| Compound | Space group | Method | Remark | Result |
|---|---|---|---|---|
| Al3AsNP | Imm2 | MVS | doubtful | hole mass (harmonic mean over directions) 0.447 m_e |
| Al4N3P | Pm-3m | r2SCAN meta-GGA | - | hole mass (harmonic mean over directions) 0.437 m_e; highest zone-centre vibration of the computed cell 713.4 cm⁻¹ |
| HTe2Y | P2_1/m | vdW-DF2 | - | hole mass (harmonic mean over directions) 0.401 m_e; highest zone-centre vibration of the computed cell 1977 cm⁻¹ |
| FeNbP | F-43m | TASK | - | hole mass (harmonic mean over directions) 0.852 m_e |
| ordered Sn0.6Si0.3Ge0.1 | R3m | HISS | - | hole mass (harmonic mean over directions) 0.119 m_e; energy of mixing from Sn3Ge2 and Sn3Si2 in the R3m structure 4.876 meV/atom |
| ordered Ga0.8In0.2Sb | Imm2 | r2SCAN meta-GGA | doubtful: the gap is so narrow that the bands may be inverted | hole mass (harmonic mean over directions) 0.052 m_e |
| ordered Cd0.5Hg0.25Zn0.25S | P3m1 | BLYP | - | hole mass (harmonic mean over directions) 0.236 m_e |
| AgCd2GaS4 | I-42m | mBJ | doubtful | hole mass (harmonic mean over directions) 1.299 m_e |
| LuAuSSe | R-3m | DFT (PBEsol) | doubtful | hole mass (harmonic mean over directions) 0.824 m_e |
| As2Hg | Pna2_1 | SOGGA | doubtful | hole mass (harmonic mean over directions) 0.380 m_e |
| CrGa2N3 | C2/m | r2SCAN meta-GGA | doubtful | hole mass (harmonic mean over directions) 1.026 m_e |
| ordered CuIn0.5Al0.5S0.5Se1.5 | P1 | DFT (PBEsol) | - | hole mass (harmonic mean over directions) 0.288 m_e; shear modulus (Hill average) 26.78 GPa; Young's modulus (Hill average) 71.39 GPa; Poisson's ratio (Hill average) 0.333; longitudinal speed of sound in a polycrystal 4.566 km/s |